Calculated properties

* hexagonal GaInO6Y2 in No. 187, external pressure of 12 GPa: GGA-PBEsol volume per atom 12.3 Å3/atom